{"compound": "ordered HfS₀.₅Se₁.₅", "space_group": "Pmn2₁, #31", "system": "2D sheet, 1-layer-thick film", "method": "DFT-LDA", "hole eff. mass (directional harmonic avg.) [m₀]": 0.174}
{"compound": "VGeO4", "space_group": "I41md", "method": "HSE", "hole eff. mass (directional harmonic avg.) [m₀]": 1.424, "maximum local spin moment [Bohr magnetons]": 0.871}
{"compound": "ordered In₀.₆Ga₀.₄P", "space_group": "Imm2, #44", "method": "r²SCAN", "hole eff. mass (directional harmonic avg.) [m₀]": 0.204}
{"compound": "ordered RbInSe₀.₅S₁.₅", "space_group": "Pm, #6", "method": "AK13", "remark": "doubtful", "hole eff. mass (directional harmonic avg.) [m₀]": 1.192}
{"compound": "ordered Cd₀.₅Mg₀.₅S₀.₂₅Te₀.₇₅", "space_group": "Cm, #8", "method": "r²SCAN", "hole eff. mass (directional harmonic avg.) [m₀]": 0.362}
{"compound": "AgBr₄H₂Rb", "space_group": "I222, #23", "method": "DFT-LDA", "remark": "doubtful", "hole eff. mass (directional harmonic avg.) [m₀]": 1.925}
{"compound": "ordered MoS₀.₅Se₀.₅Te", "space_group": "Cm, #8", "system": "2D sheet, thickness of 4 layers", "method": "r²SCAN+D3(BJ)", "hole eff. mass (directional harmonic avg.) [m₀]": 1.681}
{"compound": "ordered In₀.₅Al₀.₁₂₅Ga₀.₃₇₅S₀.₇₅Se₀.₂₅", "system": "2D sheet", "method": "TPSS", "hole eff. mass (directional harmonic avg.) [m₀]": 3.563}
{"compound": "S₂SnZn", "space_group": "Cm, #8", "system": "2D sheet, thickness of 2 layers", "method": "rVV10", "hole eff. mass (directional harmonic avg.) [m₀]": 3.477}
{"compound": "BiK₂LaSe₄", "space_group": "P2/m, #10", "method": "r²SCAN", "remark": "doubtful", "hole eff. mass (directional harmonic avg.) [m₀]": 0.914}
{"compound": "ordered W₀.₅Mo₀.₅S₀.₅Se₁.₅", "space_group": "P2₁/m, #11", "method": "rVV10", "hole eff. mass (directional harmonic avg.) [m₀]": 0.931, "shear modulus (VRH average) [GPa]": 32.78, "VRH-averaged elastic modulus E [GPa]": 81.13, "ν_VRH": 0.237}
{"compound": "Ga2BP3", "space_group": "Cm", "method": "r²SCAN", "hole eff. mass (directional harmonic avg.) [m₀]": 0.260}
{"compound": "BeSeTe₃Zn₃", "space_group": "Cm, #8", "method": "GGA-PBEsol", "hole eff. mass (directional harmonic avg.) [m₀]": 0.294, "shear modulus (VRH average) [GPa]": 27.33, "VRH-averaged elastic modulus E [GPa]": 70.35, "ν_VRH": 0.287, "polycrystalline longitudinal elastic wave velocity vl [km s⁻¹]": 4.062}
{"compound": "C₂FKO₆Pb₂", "space_group": "P6₃/mmc, #194", "system": "2D sheet, 1-layer-thick film", "method": "DFT-LDA", "remark": "doubtful", "hole eff. mass (directional harmonic avg.) [m₀]": 1.839}
{"compound": "ordered In₀.₅Ga₀.₅Se", "space_group": "P3m1, #156", "system": "2D sheet, thickness of 2 layers", "method": "r²SCAN+D3(BJ)", "hole eff. mass (directional harmonic avg.) [m₀]": 3.545}
{"compound": "ordered Ba₂Zn₀.₇₅Hg₀.₂₅As₀.₅P₁.₅", "space_group": "P1, #1", "method": "GGA-PBEsol", "remark": "doubtful: the gap is so narrow that the bands may be inverted", "hole eff. mass (directional harmonic avg.) [m₀]": 0.244}